First-principles data

With r2SCAN+rVV10//rev-vdW-DF2, we obtain for the reaction Ru(CH2CHCHCH2)(PhEt)* + O* → Ru(cyclo[C(CHCH3)CHCHCHCHCH])(CH2CHCHCH2)* + OH* on Ru(10-11) (PhEt: ethylbenzene) (remark: the same calculation in rev-vdW-DF2 missed its lab check; the barrier may be far too high, as the path may not begin at the reactant's lowest pose) an activation barrier from the separately adsorbed reactants of 1.60 eV.
With rev-vdW-DF2, we obtain for the reaction CH₂C(O)CHC(CH)O* + O* → CH₂C(O)CHC(C)O* + OH* on the Mo(321) surface (remark: this method missed its lab check) an activation barrier from the separately adsorbed reactants of 1.18 eV.